compound	case	functional	remark	result
amorphous indium gallium oxide with an atomic In:Ga ratio of 3:1	Ga atom (with a share of the trapped electrons; neighbours O at 1.86, 1.87 and 1.99 Å; nearest metal In at 2.79 Å; 1.6 Å from the defect) at an O vacancy (charge 0; the missing O was bonded to 3 In and 1 Ga; nearest metals Ga at 1.6 Å, In at 1.9 Å, In at 2.4 Å, In at 2.5 Å and In at 3.7 Å)	LAK on r²SCAN geometries	such values missed their lab check; a learned potential made the glass	quadrupole coupling C_Q of ⁷¹Ga 20.6 MHz; field-gradient asymmetry η 0.74
oxidative attack of aqueous HO2⁻ on the Ge–Si bond of the GeH2(SiH3)–SiH3 cluster model of SiGe	no additional explicit water molecules, 1 M etchant, stepwise oxidation	ωB97M-V/SMD//B3LYP-D4	this method missed its lab check; with so few waters the separated reactants lie too high, so the etchant seems too reactive; ωB97M-V's barriers for Ge and SiGe are far above those from measured etch rates	gas-phase electronic part of the Gibbs energy barrier at 25 °C 36.6 kJ/mol; continuum solvation part of the Gibbs energy barrier at 25 °C -1.3 kJ/mol; zero-point part of the Gibbs energy barrier at 25 °C -3.0 kJ/mol; thermal enthalpy part of the Gibbs energy barrier at 25 °C -1.1 kJ/mol; entropic (-TΔS) part of the Gibbs energy barrier at 25 °C 4.0 kJ/mol
SiHCH3(ads) → SiCH3(ads) + H(ads) on the Mo(110) surface	-	harmonic transition-state theory on rev-vdW-DF2	this method missed its lab check on barriers; the saddle is mainly another motion than the bond's breaking	log10 of the forward rate constant in s⁻¹ (200 °C) 10.1; log10 of the forward rate constant in s⁻¹ (300 °C) 10.6; log10 of the forward rate constant in s⁻¹ (400 °C) 10.9; log10 of the backward rate constant in s⁻¹ (300 °C, per site at unit coverages) 7.2
amorphous multicomponent oxide with In, Ga and Zn cations in a mole ratio of 3:1:1	In atom (bonded to 5 O; 2.54 Å from the defect) at an O vacancy (charge +2; the missing O was bonded to 3 In and 1 Ga; nearest metals Ga at 2.1 Å, In at 2.5 Å, In at 2.5 Å, In at 2.7 Å and In at 3.3 Å)	DFT-r2SCAN	not checked against measurements; a learned potential made the glass; without the cell's charged background, about 0.2 eV higher per unit of positive charge; with the core hole its sign may differ	initial-state In 1s binding-energy shift (relative to its element's mean in the defect-free film) 0.21 eV; initial-state In 1s binding-energy shift (relative to the same atom without the defect) -0.04 eV